Calculated properties

Crystal  Symmetry  Case  Method  Result
GeS4Sb2  R-3m  -3% biaxial strain in (0001), no Poisson relaxation  r2SCAN+rVV10  mean distance to the closest neighbouring atom 2.635 Å; smallest first-neighbour distance of germanium 2.655 Å; distance from Ge to its farthest first-shell neighbor 2.655 Å
AgCuGeS4Zn  I-4  lattice parameters set to CuAgZnSnS4 values  r2SCAN meta-GGA  mean distance to the closest neighbouring atom 2.347 Å; mean Ge-site bond distance (CN = 4) 2.288 Å
Al2B2GaP5  R3m  lattice parameters set to GaAl2B2As5 values  r2SCAN meta-GGA  mean distance to the closest neighbouring atom 2.215 Å; mean distance between the P site and its first-shell neighbors 2.312 Å
D03 AlCu3  -  ε = +1.5% along [111], all other strain components zero  r2SCAN meta-GGA  mean distance to the closest neighbouring atom 2.508 Å; smallest first-neighbour distance of copper 2.508 Å; distance from Cu to its farthest first-shell neighbor 2.542 Å
AlB2InN4  Pm  lattice parameters set to GaAlB2N4 values  r2SCAN meta-GGA  mean distance to the closest neighbouring atom 1.646 Å; mean In-site bond distance (CN = 4) 2.014 Å
Ag2In2SeS3  C2  +1.5% biaxial strain in the (001) plane, other dimensions held  HSE06 hybrid DFT  mean distance to the closest neighbouring atom 2.539 Å; smallest first-neighbour distance of sulfur 2.499 Å; distance from S to its farthest first-shell neighbor 2.624 Å
Ti2NbSn  Ama2  on the lattice of Ti2VSn  r2SCAN meta-GGA  mean distance to the closest neighbouring atom 2.634 Å; mean Nb-site bond distance (CN = 14) 2.980 Å
C6Ti5W  P-6m2  lattice parameters set to WMo5C6 values  DFT (PBEsol)  mean distance to the closest neighbouring atom 2.162 Å; mean Ti-site bond distance (CN = 6) 2.186 Å
Be3Hg2Se6Zn  P3m1  lattice parameters set to Be3Hg2ZnS6 values  r2SCAN meta-GGA  mean distance to the closest neighbouring atom 2.227 Å; mean distance between the Se site and its first-shell neighbors 2.288 Å
CrRh4  I4/m  ε = +1% along [100], all other strain components zero  r2SCAN meta-GGA  mean distance to the closest neighbouring atom 2.675 Å; smallest first-neighbour distance of chromium 2.673 Å; distance from Cr to its farthest first-shell neighbor 2.698 Å
Cd4SSe4Zn  Imm2  under +3% shear between [100] and [010]  HSE06 hybrid DFT  mean distance to the closest neighbouring atom 2.579 Å; smallest first-neighbour distance of cadmium 2.563 Å; distance from Cd to its farthest first-shell neighbor 2.647 Å
GaNaO8Se2  C2/m  lattice parameters set to AgGaSe2O8 values  r2SCAN meta-GGA  mean distance to the closest neighbouring atom 1.730 Å; mean Na-site bond distance (CN = 6) 2.516 Å
AsC2Hf4S  P-6m2  lattice parameters set to Hf4AuC2S values  DFT (PBEsol)  mean distance to the closest neighbouring atom 2.399 Å; mean As-site bond distance (CN = 12) 3.058 Å
tetradymite (Bi2STe2)  R-3m  under +2.4% shear between [11-20] and [0001]  r2SCAN+rVV10  mean distance to the closest neighbouring atom 3.009 Å; smallest first-neighbour distance of tellurium 3.027 Å; distance from Te to its farthest first-shell neighbor 3.034 Å
CCu3In  Pm-3m  lattice parameters set to Ni3InC values  r2SCAN meta-GGA  mean distance to the closest neighbouring atom 2.078 Å; mean Cu-site bond distance (CN = 2) 1.919 Å
CoO2Pt  R-3m  under +0.75% shear between [0001] and [11-20]  r2SCAN meta-GGA  mean distance to the closest neighbouring atom 1.920 Å; smallest first-neighbour distance of cobalt 1.893 Å; distance from Co to its farthest first-shell neighbor 1.896 Å
AsCsHK  P3m1  lattice parameters set to CsKPH values  HSE06 hybrid DFT  mean distance to the closest neighbouring atom 2.474 Å; mean distance between the As site and its first-shell neighbors 1.555 Å
AgO4VZn  I-4  +1.6% biaxial strain in (100), no Poisson relaxation  HSE06 hybrid DFT  mean distance to the closest neighbouring atom 1.846 Å; smallest first-neighbour distance of silver 2.434 Å; distance from Ag to its farthest first-shell neighbor 2.441 Å
Ge3As4  P-43m  on the lattice of Sn3As4  r2SCAN meta-GGA  mean distance to the closest neighbouring atom 2.588 Å; mean Ge-site bond distance (CN = 4) 2.588 Å
AcInSe2  P21/m  on the lattice of AcInTe2  r2SCAN meta-GGA  mean distance to the closest neighbouring atom 2.974 Å; mean distance between the Se site and its first-shell neighbors 3.262 Å
SrAl2H2  P-3m1  on the lattice of SrGa2H2  DFT (PBEsol)  mean distance to the closest neighbouring atom 1.884 Å; mean distance between the Al site and its first-shell neighbors 1.720 Å
MoN4Ti3  P-6m2  lattice parameters set to W3MoN4 values  r2SCAN meta-GGA  mean distance to the closest neighbouring atom 2.176 Å; mean Ti-site bond distance (CN = 6) 2.187 Å
BaLi2Sb2Sr  P-3m1  lattice parameters set to Li2BaCaSb2 values  r2SCAN meta-GGA  mean distance to the closest neighbouring atom 3.009 Å; mean Sr-site bond distance (CN = 12) 3.335 Å
O1-nickel dioxide  -  ε = +1.6% along [1-100], all other strain components zero  HSE06+D3  mean distance to the closest neighbouring atom 1.851 Å; smallest first-neighbour distance of nickel 1.851 Å; distance from Ni to its farthest first-shell neighbor 1.857 Å
CuLaPtY  Amm2  lattice parameters set to LaYPtPd values  r2SCAN meta-GGA  mean distance to the closest neighbouring atom 2.909 Å; mean Cu-site bond distance (CN = 9) 2.999 Å
GaInSb2  P-4m2  under +1.8% shear between [110] and [001]  r2SCAN meta-GGA  mean distance to the closest neighbouring atom 2.725 Å; smallest first-neighbour distance of antimony 2.678 Å; distance from Sb to its farthest first-shell neighbor 2.820 Å
Sn3S2Te4  P3m1  on the lattice of Zr3S2Te4  rVV10  mean distance to the closest neighbouring atom 2.865 Å; mean distance between the Sn site and its first-shell neighbors 2.847 Å
BaMgAsH  P3m1  on the lattice of BaMgSbH  r2SCAN meta-GGA  mean distance to the closest neighbouring atom 2.357 Å; mean As-site bond distance (CN = 3) 2.785 Å
B3V2  Cmcm  +2% biaxial strain in (001), no Poisson relaxation  r2SCAN meta-GGA  mean distance to the closest neighbouring atom 1.962 Å; smallest first-neighbour distance of boron 1.730 Å; distance from B to its farthest first-shell neighbor 1.767 Å
Ga3Ge2Ti3Zn  P-62m  lattice parameters set to Sc3ZnGa3Ge2 values  r2SCAN meta-GGA  mean distance to the closest neighbouring atom 2.607 Å; mean Ti-site bond distance (CN = 11) 2.962 Å
CaIrRh3Y  R3m  under +2.4% shear between [0001] and [1-100]  r2SCAN meta-GGA  mean distance to the closest neighbouring atom 2.784 Å; smallest first-neighbour distance of iridium 2.618 Å; distance from Ir to its farthest first-shell neighbor 2.664 Å
CuMgTiZn  F-43m  +3% biaxial strain in (110), no Poisson relaxation  r2SCAN meta-GGA  mean distance to the closest neighbouring atom 2.719 Å; smallest first-neighbour distance of zinc 2.724 Å; distance from Zn to its farthest first-shell neighbor 2.772 Å